First-principles data

Crystal	Symmetry	Case	Theory	Remark	Result
Sr2PaO4	Pbam	-	r²SCAN shifted to the HSE06 gap	-	direct absorption at 589 nm 7.4 per μm
rhombohedral CaRuF6	#148	-	r2SCAN	-	rms displacement along one axis at 298 K (Ca) 0.143 Å; rms displacement along one axis at 298 K (Ru) 0.126 Å; rms displacement along one axis at 298 K (F) 0.172 Å
trigonal RbCd2F6	#162	-	HSE06	-	computed band gap 0.31 eV
rhombohedral Nb7Ir6	#166	193Ir Mössbauer parameters	r2SCAN	-	quadrupole splitting (Ir) -2.85 mm/s; field gradient Vzz (Ir) -17.7 ×10²¹ V/m²; field gradient's asymmetry (Ir) 0.53
trigonal BaFeTeO6	#149	-	r²SCAN+U shifted to the HSE06 gap	-	direct absorption at 589 nm 8.3 per μm
trigonal ordered Ge0.25Si0.75O2	#154	-	r2SCAN	-	hole Frohlich coupling 8.60
Ca3F7	C2/m	-	r2SCAN	-	rms displacement at 298 K (Ca, a) 0.087 Å; rms displacement at 298 K (Ca, b) 0.083 Å; rms displacement at 298 K (Ca, c) 0.104 Å; rms displacement at 298 K (F, a) 0.103 Å; rms displacement at 298 K (F, b) 0.107 Å; rms displacement at 298 K (F, c) 0.119 Å
rhombohedral HfP2Se6	#146	-	r²SCAN+rVV10	-	rms displacement along one axis at 298 K (Hf) 0.106 Å; rms displacement along one axis at 298 K (P) 0.102 Å; rms displacement along one axis at 298 K (Se) 0.120 Å
BaSrTi2O6(100) [perovskite (110)]/BiAlO3(11-20) interface	-	-	r²SCAN+rVV10 with HSE06 band edges	this method missed its lab check	conduction offset (film less substrate) -0.37 eV
monoclinic KCuVBr5	#15	-	r²SCAN + spin-orbit coupling	-	magnetic anisotropy constant 0.065 MJ/m³; magnetic anisotropy energy 0.090 meV per magnetic atom
triclinic BaAu(HF2)F4	#2	197Au Mössbauer parameters	r2SCAN	-	quadrupole splitting (Au) -2.01 mm/s; field gradient Vzz (Au) -18.1 ×10²¹ V/m²; field gradient's asymmetry (Au) 0.52
Ca3Ti2O7	Cmc21	-	r2SCAN	-	electron polaron mass 2.4 m_e
cubic CoSbS	#198	-	r2SCAN	-	electron polaron mass 3.4 m_e
monoclinic Sr2RhSnO6	#14	-	r²SCAN shifted to the HSE06 gap	-	direct absorption at 589 nm 43 per μm
brannerite-type ZnV2O6	-	H in an interstitial position, in the growth environment that most promotes this defect	r²SCAN with HSE06 band edges	-	formation energy with Fermi level in mid gap -0.13 eV
tetragonal FeNi5Zn4	#123	-	r²SCAN + spin-orbit coupling	-	magnetic anisotropy constant -0.21 MJ/m³; magnetic anisotropy energy -0.050 meV per magnetic atom
tetragonal TiGeO4	#119	-	r2SCAN	-	hole polaron mass 7.0 m_e
orthorhombic TaFeRuIr	#47	-	r²SCAN + spin-orbit coupling	-	orbital moments (spins along a, Fe) 0.056 μB
ScIrZn2	Pmmn	-	r2SCAN	-	field gradient Vzz (Ir) 13.5 ×10²¹ V/m²; field gradient's asymmetry (Ir) 0.21
orthorhombic TaV5S2	#71	-	r²SCAN + spin-orbit coupling	-	magnetic anisotropy constant 0.039 MJ/m³; magnetic anisotropy energy 0.0067 meV per magnetic atom
tetragonal CaAuAl3	#107	197Au Mössbauer parameters	r2SCAN	-	quadrupole splitting (Au) -1.59 mm/s; field gradient Vzz (Au) -15.0 ×10²¹ V/m²; field gradient's asymmetry (Au) 0.00
tetragonal Sc2ZrPt2	#127	-	r2SCAN	-	field gradient Vzz (Pt) -17.5 ×10²¹ V/m²; field gradient's asymmetry (Pt) 0.31
trigonal ordered Mg0.125Cd0.875O	#156	interstitial Cd, in the growth environment that most promotes this defect	r²SCAN with HSE06 band edges	further charges may be stable	formation energy with Fermi level in mid gap -0.91 eV
NbSe3(001) on a rhombohedral InSe(0001) substrate	-	-	r²SCAN+rVV10 with HSE06 band edges	this method failed a lab check: a barrier's change between two metals on one substrate	electron barrier 0.73 eV; hole barrier 0.40 eV